Calculated properties

Crystal	System	Functional	Remark	Core-level Cl 2p3/2 binding energy (from the vacuum level of the adsorbate-free surface, calibrated to one measured line) [eV]
a-HfO2 (6.7 OH/nm²)	Cl atom (in Cl4Ta; bonded to Ta, and to Hf of the surface) of the adsorbed product of the step O-H* + TaCl5 → O-TaCl4* + HCl, adsorbed at an areal density of 0.84/nm²	r2SCAN ΔSCF on r2SCAN+rVV10 geometries	its lab check passed, but had no case like this; one small patch, and a learned potential made the glass; the product may have lower forms	203.35
(0001)-oriented α-Al2O3 with its surface hydroxylated to 15.3 bridging OH per nm²	Cl atom (in Cl2Sb; bonded to Sb; accepting an H bond from O; one of 2 alike) of the adsorbed product of the step O-H* + SbCl3 → O-SbCl2* + HCl, adsorbed at an areal density of 0.73/nm²	r2SCAN ΔSCF on r2SCAN+rVV10 geometries	its lab check passed, but had no case like this; the product may have lower forms; less sure, as electrons probably drifted into a level that the hole pulls down	202.57